DFT results

When ThCo2 (space group P4_332, No. 212) is calculated with r2SCAN, the shear elastic modulus is 15 GPa and the modulus of elasticity in tension is 43 GPa. We ran r2SCAN+U on K5Fe7O13 (space group F23, No. 196) and found that its shear elastic modulus is 12 GPa and its modulus of elasticity in tension is 31 GPa. When GdFe3Si2 (space group P6/mmm, No. 191) is calculated with r2SCAN, the shear elastic modulus is 79 GPa and the modulus of elasticity in tension is 198 GPa. We ran r2SCAN on NaCrTe2 (space group P63mc) and found that its shear elastic modulus is 25 GPa and its modulus of elasticity in tension is 61 GPa. We ran r2SCAN on AgPF6 (space group Fm-3m) and found that its shear elastic modulus is 5 GPa and its modulus of elasticity in tension is 14 GPa. We ran r2SCAN on TlRuO3 (space group Fd-3m) and found that its shear elastic modulus is 79 GPa and its modulus of elasticity in tension is 195 GPa. When CaCdSnGeTe4 (space group Pmmm) is calculated with r2SCAN+rVV10, the shear elastic modulus is 28 GPa and the modulus of elasticity in tension is 70 GPa. We ran PBEsol on VCo3Pd2 (space group C2/m, No. 12) and found that its shear elastic modulus is 91 GPa and its modulus of elasticity in tension is 239 GPa.